According to RPBE on rescaled PBEsol geometries, the Mo solute atom at the (111) surface of copper (Cu) (space group Fm-3m) (unreconstructed, with the A step (close-packed, with a square microfacet), on the vicinal (557) surface with terraces 12.4 Å wide, one Mo per 7.6 Å of step, with Mo in place of a top-layer Cu atom at the step's foot) (remark: relaxed with another moment than this method's) has an atomic magnetic moment of molybdenum of 1.6 μ_B.
At the DFT-r2SCAN level, a Mo atom occupying an Al lattice site in copper dialuminide (CuAl2) (space group I4/mcm) (θ phase structure, 96-site supercell) shows an atomic magnetic moment of molybdenum of 0.00 μ_B.
At the DFT-r2SCAN level, Mo migration by the vacancy mechanism in Zr (space group P63/mmc) (on Zr's site, paired with a vacancy of Zr) shows a magnetic moment of the molybdenum atom in the minimum-energy configuration of 0.0 μ_B, a relaxation volume in the lowest-energy state of -20.9 Å³ and a d_min(Mo-Zr) in the lowest-energy configuration of 2.88 Å.
According to DFT-r2SCAN, Mo migration by the vacancy mechanism in Ti5Si3 (space group P63/mcm) (on Ti's site, paired with a vacancy of Ti) has a magnetic moment of the molybdenum atom in the minimum-energy configuration of 0.0 μ_B, a relaxation volume in the lowest-energy state of -7.2 Å³, a d_min(Mo-Ti) in the lowest-energy configuration of 2.54 Å and a d_min(Mo-Si) in the lowest-energy configuration of 2.59 Å.
At the DFT-PBEsol level, the Mo solute atom at the (0001) surface of elemental ruthenium (Ru) (space group P63/mmc) (unreconstructed, with the B step (close-packed, with a triangular microfacet), on the vicinal (01-19) surface with terraces 10.5 Å wide on average, between A and B steps in turn, one Mo per 8.1 Å of step, with Mo in place of a top-layer Ru atom in the terrace's middle) shows an atomic magnetic moment of molybdenum of 0.0 μ_B.